With ωB97X-D3(BJ), we obtain for the bimolecular oxidative-addition reaction between RhH(CO)₃(g) and GeH₄(g) producing RhH₂(GeH₃)(CO)₃(g) a ΔS_rxn at 298 K and 1 bar of -145.9 J/(mol K) and a zero-point energy difference (products minus reactants) of 9.5 kJ/mol.
With ωB97X-D3(BJ), we obtain for the gas-phase oxidative addition Rh(Me-amd)(CO)2 + CH3OH → RhH(Me-amd)(CH3O)(CO)2 (Me-amd: N,N'-dimethylacetamidinate) (remark: a species has a lower, rearranged form) a ΔS_rxn at 298 K and 1 bar of -175.7 J/(mol K) and a zero-point energy difference (products minus reactants) of -0.9 kJ/mol.
With ωB97X-D3(BJ), we obtain for the gas-phase addition of HCOOH to MoO₂Br₂ to form MoO(HCOO)(OH)Br₂ a ΔS_rxn at 298 K and 1 bar of -175.0 J/(mol K) and a zero-point energy difference (products minus reactants) of 2.3 kJ/mol.
With ωB97X-D3(BJ), we obtain for the protonolysis reaction Al(C₂H₅)I₂(g) + HI(g) → AlI₃(g) + C₂H₆(g) a ΔS_rxn at 298 K and 1 bar of -15.5 J/(mol K) and a zero-point energy difference (products minus reactants) of 14.4 kJ/mol.